## Hf2Zr2C3 (P-1), (001) face, 5.6 Å thick film
r²SCAN results
surface energy: 2.16 J/m2

## Ba4SSe3 (R-3m), (11-20) face, 6.9 Å thick film
LDA results
theoretical smallest direct gap: 1.038 eV